Computed values

r²SCAN predicts that gold at the silicon position (Au_Si) in cubic BaSi2 (substitution level 1/16) (remark: doubtful) has an energy of substitution of -0.93 eV.
GGA-PBEsol gives sulfur at the oxygen position (S_O) (next to 6 Sr) in cubic CaSr3O4 [Pm-3m] (substitution level 1/16) an energy of substitution of 3.03 eV.
HSE gives ruthenium at the iridium position (Ru_Ir) in cubic AlIrV6 [Pm-3] (substitution level 1/4) an energy of substitution of 1.02 eV.
r2SCAN+SOC predicts that antimony at the tungsten position (Sb_W) in orthorhombic MoW2NbS8 [Imm2] (substitution level 1/4) (remark: doubtful: it includes the strain energy of another functional's geometry) has an energy of substitution of 5.01 eV.
SevenNet-l3i5 (machine-learned potential) predicts that ruthenium at the iridium position (Ru_Ir) (site 2 of 2) in orthorhombic Ir4MnV3 [Cmmm] (substitution level 1/16) has an energy of substitution of 0.42 eV.
GGA-PBEsol predicts that phosphorus at the tellurium position (P_Te) (site 2 of 3) in monoclinic Pd3PtTe8 [C2/m] (substitution level 1/24) has an energy of substitution of 0.65 eV.
HSE predicts that aluminum at the silicon position (Al_Si) in hexagonal Cu3SrSi2 [P63/mmc] (substitution level 1/12) has an energy of substitution of -0.16 eV.
r2SCAN+rVV10 gives arsenic at the antimony position (As_Sb) (11-fold site) in rhombohedral Ru3Ti2Sb2 [R3m] (substitution level 1/14) an energy of substitution of 0.18 eV.
HSE gives indium at the rhodium position (In_Rh) (site 1 of 2) in orthorhombic RhNb [Pmma] (substitution level 1/12) an energy of substitution of 1.40 eV.
SevenNet-0 (machine-learned potential) gives tungsten at the tantalum position (W_Ta) in tetragonal Al2RhTa [P4/mmm] (substitution level 1/8) (remark: doubtful: it relaxed to a cell whose proportions differ from the given one's by over 8%) an energy of substitution of 0.51 eV.
PET-OMat-S+D3(BJ) (machine-learned potential) predicts that iodine at the sulfur position (I_S) (site 4 of 6) in a sheet of Sb3AsS6 (substitution level 1/18) has an energy of substitution of 0.37 eV.
GGA-PBEsol predicts that niobium at the titanium position (Nb_Ti) (site 2 of 2) in orthorhombic Ti3Ta5C8 [C222] (substitution level 1/6) has an energy of substitution of 0.84 eV.
mBEEF predicts that germanium at the titanium position (Ge_Ti) in tetragonal TiSn2O4 [P42/mbc] (substitution level 1/4) (remark: doubtful: it includes the strain energy of another functional's geometry) has an energy of substitution of 4.79 eV.
GGA-PBEsol gives cadmium at the copper position (Cd_Cu) (site 2 of 2) in monoclinic NbCu2KSe4 [Pm] (substitution level 1/8) an energy of substitution of 1.07 eV.
r²SCAN gives fluorine at the oxygen position (F_O) (site 2 of 2) in monoclinic FeNaO2 [Pc] (substitution level 1/16) an energy of substitution of -0.24 eV.
r2SCAN+SOC predicts that sulfur at the arsenic position (S_As) (site 2 of 2) in tetragonal In8N3As5 [I-4m2] (substitution level 1/10) (remark: doubtful: it includes the strain energy of another functional's geometry) has an energy of substitution of -1.40 eV.